Calculated properties

crystal & system & method & remark & result \\
\hline
isolated system of one neutral sodium atom and one neutral platinum atom & lowest electronic state found, head-on collision, by centre-of-mass energy & scalar-relativistic ωB97M-V & not checked against measurements; lacks spin-orbit coupling, which matters here & r$_{min}$(E = 1 eV) 1.856 angstrom; r$_{min}$(E = 3 eV) 1.723 angstrom; r$_{min}$(E = 10 eV) 1.493 angstrom; r$_{min}$(E = 30 eV) 1.262 angstrom; r$_{min}$(E = 100 eV) 0.999 angstrom \\
corundum-type Ga$_2$O$_3$ & substitutional Y impurity at the Ga site, neutral & DFT (r2SCAN) & - & on-site IFC of Y (softest axis) 15.3 eV/Å²; on-site IFC of Y (intermediate axis) 24.6 eV/Å²; on-site spring constant k$_{max}$ of yttrium in the direction of greatest stiffness 24.6 eV/Å² \\